Hf2AlN [P63/mmc], on the lattice of Ti2AlN
functional: PBEsol
bulk resistivity at room temperature: 14 micro-ohm cm